We ran DFT (PBEsol) on sarcopside-type Ni3P2O8 [P21/c, #14] (under 6 GPa) and found that its largest spin moment on one atom is 1.604 μB. We ran DFT (PBE) on wurtzite mercury sulfide [P63mc, #186] (uniaxial strain ∥ [11-20]: -1.2%) and found that its calculated band gap is 0.00 eV. In the lab, unstrained HgS (trigonal) shows a band gap of 2.0 eV (approximate value). We ran SevenNet-0 (machine-learned potential) on InGa3O6 [Cm] (+4.5% biaxial strain in the (001) plane, other dimensions held) and found that its energy relative to the unstrained cell is 44.59 meV/atom and its mean in-plane stress, positive in tension is 12.07 GPa. When WNiAl2 [Fm-3m, #225] is calculated with DFT (PBEsol), the volume is 13.5 Å³/atom.